Computed values

Within DFT-PBEsol, O atom adsorption on the (111) surface of cubic Co (Fm-3m) (unreconstructed, with the B step (close-packed, with a triangular microfacet), on the vicinal (332) surface with terraces 11.3 Å wide, one O per 7.3 Å of step, with O at the step, in an hcp hollow, bonded to 1 Co of the step's edge and 2 Co of the terrace) (remark: not checked against measurements; on a coarse k-mesh; may be a saddle) is found to have a relative energy (lowest-energy step site set to zero) of 0.31 eV.
Within DFT-PBEsol, adsorbed atomic S on the (0001) surface of Ru (P63/mmc) (unreconstructed, with the B step (close-packed, with a triangular microfacet), on the vicinal (01-19) surface with terraces 10.5 Å wide on average, between A and B steps in turn, one S per 8.1 Å of step, with S at the step, in an hcp hollow, bonded to 1 Ru of the step's edge and 2 Ru of the terrace) (remark: not checked against measurements; on a coarse k-mesh; may be a saddle) is found to have a relative energy (lowest-energy step site set to zero) of 0.26 eV.